Computed values

* GeNiRh2 (space group Fm-3m): HISS calculated energy gap 0.00 eV
* CrB (space group Cmcm): DFT-HSE06 calculated energy gap 0.00 eV [observed: band gap = 0 eV (orthorhombic, Bf type, metallic, no gap)]
* AgIn4 (space group I4/m), (001) surface plane, t_film = 4.9 Å: HISS calculated energy gap 0.00 eV
* CMgN2 (space group R-3m), (11-20) surface plane, t_film = 6.5 Å: DFT-HSE06 calculated energy gap 4.83 eV